Calculated properties

When gaseous FeF⁺ (quintet, cation of: iron monofluoride) is calculated with ωB97X-D3(BJ), the ZPVE is 0.049 eV and the vibrational wavenumber in the harmonic approximation is 791 1/cm. We ran ωB97X-D3(BJ) on gaseous WFCl5 (name: pentachlorofluorotungsten) and found that its ZPVE is 0.254 eV, its lowest harmonic wavenumber ν̃_min is 83 1/cm and its highest ν$_{harm}$ is 674 1/cm. When gaseous C3H8⁺ (doublet, cation of: propane) is calculated with ωB97X-D3(BJ), the ZPVE is 2.681 eV. When gaseous MnF3⁺ (quartet, cation of: manganese trifluoride) is calculated with ωB97X-D3(BJ), the ZPVE is 0.193 eV. When gaseous MoCl4(PMe3) (name: tetrachloro(trimethylphosphine)molybdenum) is calculated with ωB97X-D3(BJ), the ZPVE is 3.305 eV. We ran ωB97X-D3(BJ) on gaseous Mg(OEt)⁻ (singlet, anion of: ethoxomagnesium) and found that its ZPVE is 1.862 eV. We ran ωB97X-D3(BJ) on gaseous GeMe3(CF3) (name: trimethyl(trifluoromethyl)germane) and found that its ZPVE is 3.392 eV. We ran ωB97X-D3(BJ) on gaseous AlH(SiH3)⁻ (singlet, anion of: hydrido(silyl)aluminium) and found that its ZPVE is 0.753 eV, its lowest harmonic wavenumber ν̃_min is 98 1/cm and its highest ν$_{harm}$ is 2067 1/cm.